Computed values

r2SCAN+rVV10 run on Ca3SnTe4 (space group #65) finished: hole effective mass along a = 0.57 mₑ, hole mass parallel to the c-axis = 1.8 mₑ, hole effective mass along the b axis = 9.0 mₑ
DFT-r2SCAN run on ordered CaPt2In0.5Al1.5 (space group #115) finished: reflectivity for light of wavelength 450 nm = 59 %, reflectivity for light of wavelength 550 nm = 66 %, reflectivity for light of wavelength 633 nm = 68 %, reflectivity for light of wavelength 650 nm = 69 %